Calculations on the CTB on (111) in CdS (space group F-43m) (twinned by rotation, not reflection, boundary recurring every 34 Å) with HSE06 on r2SCAN geometries (remark: not checked against measurements; a shift away from the gap comes only from the repetition) yield a theoretical bandgap narrowing of -0.007 eV, a valence-band offset relative to the perfect crystal (positive when the edge is higher) of 0.001 eV and an E_CBM − E_CBM(perfect crystal) of 0.008 eV.
With TASK on r2SCAN geometries, we obtain for the anti-phase boundary on the (110) plane in BN (space group F-43m) (slid off the ideal structure parallel to the fault plane, biaxially compressed by 2% in that plane, fault repeat distance 30 Å) (remark: not checked against measurements) a theoretical bandgap narrowing of 1.391 eV, a valence-band offset relative to the perfect crystal (positive when the edge is higher) of 1.322 eV and an E_CBM − E_CBM(perfect crystal) of -0.068 eV.
With r²SCAN, we obtain for the three-layer twin on (111) in C (space group Fd-3m) (interface pair recurring every 49 Å) (remark: not checked against measurements; a shift away from the gap comes only from the repetition) a theoretical bandgap narrowing of -0.007 eV, a valence-band offset relative to the perfect crystal (positive when the edge is higher) of 0.033 eV and an E_CBM − E_CBM(perfect crystal) of 0.040 eV.
Calculations on the four-layer ABC-stacked (cubic) inclusion on (0001) in InAs (space group P63mc) (interface pair recurring every 57 Å) with HSE06 on r2SCAN geometries (remark: not checked against measurements; a shift away from the gap comes only from the repetition) yield a theoretical bandgap narrowing of 0.016 eV, a valence-band offset relative to the perfect crystal (positive when the edge is higher) of -0.007 eV and an E_CBM − E_CBM(perfect crystal) of -0.023 eV.
With TASK on r2SCAN geometries, we obtain for the inversion domain boundary of the type IDB* on (11-20) in ZnO (space group P63mc) (repeated every 29 Å) (remark: not checked against measurements; a shift away from the gap comes only from the repetition) a theoretical bandgap narrowing of 0.004 eV, a valence-band offset relative to the perfect crystal (positive when the edge is higher) of 0.022 eV and an E_CBM − E_CBM(perfect crystal) of 0.018 eV.
With HSE06 on r2SCAN geometries, we obtain for the anti-phase boundary on the (112) plane in BAs (space group F-43m) (mean value for two distinct interfaces, periodically repeated every 30 Å) (remark: not checked against measurements) a theoretical bandgap narrowing of 0.598 eV, a valence-band offset relative to the perfect crystal (positive when the edge is higher) of 0.152 eV, an E_CBM − E_CBM(perfect crystal) of -0.446 eV and a theoretical bandgap of the fault-free crystal of 1.827 eV.
With TASK on r2SCAN geometries, we obtain for the anti-phase boundary on the (110) plane in InSb (space group F-43m) (with in-plane displacement from the ideal configuration, normal strain ε_⊥ = +3%, including work against constant σ_⊥, fault repeat distance 31 Å) (remark: not checked against measurements) a theoretical bandgap narrowing of 0.156 eV, a valence-band offset relative to the perfect crystal (positive when the edge is higher) of 0.146 eV and an E_CBM − E_CBM(perfect crystal) of -0.010 eV.
Calculations on the (11-20) IDB* in ZnS (space group P63mc) (laterally translated relative to the ideal structure, repeat distance of 30 Å) with TASK on r2SCAN geometries (remark: not checked against measurements; a shift away from the gap comes only from the repetition) yield a theoretical bandgap narrowing of -0.021 eV, a valence-band offset relative to the perfect crystal (positive when the edge is higher) of 0.002 eV and an E_CBM − E_CBM(perfect crystal) of 0.023 eV.
With TASK on r2SCAN geometries, we obtain for the single Shockley fault with Zhdanov notation (4,2) on (0001) in SiC (space group P63mc) (6H polytype, Zhdanov stacking sequence running towards the silicon face, periodically repeated at 45 Å intervals) (remark: not checked against measurements; a shift away from the gap comes only from the repetition) a theoretical bandgap narrowing of 0.204 eV, a valence-band offset relative to the perfect crystal (positive when the edge is higher) of -0.005 eV and an E_CBM − E_CBM(perfect crystal) of -0.209 eV.
With TASK on r2SCAN geometries, we obtain for the anti-phase boundary on the (110) plane in GaSb (space group F-43m) (periodic images 30 Å apart) (remark: not checked against measurements) a theoretical bandgap narrowing of 0.214 eV, a valence-band offset relative to the perfect crystal (positive when the edge is higher) of 0.196 eV and an E_CBM − E_CBM(perfect crystal) of -0.018 eV.
With TASK on r2SCAN geometries, we obtain for the intrinsic SF on (111) in Si (space group Fd-3m) (periodic images 44 Å apart) (remark: not checked against measurements; a shift away from the gap comes only from the repetition) a theoretical bandgap narrowing of 0.028 eV, a valence-band offset relative to the perfect crystal (positive when the edge is higher) of 0.065 eV and an E_CBM − E_CBM(perfect crystal) of 0.037 eV.
Calculations on the coherent twin boundary on (111) in InP (space group F-43m) (a rotation twin, under 3% tensile strain along the plane's normal, counting the work against that constant stress, repeated every 35 Å) with r²SCAN (remark: not checked against measurements; a shift away from the gap comes only from the repetition) yield a theoretical bandgap narrowing of -0.004 eV, a valence-band offset relative to the perfect crystal (positive when the edge is higher) of 0.004 eV and an E_CBM − E_CBM(perfect crystal) of 0.008 eV.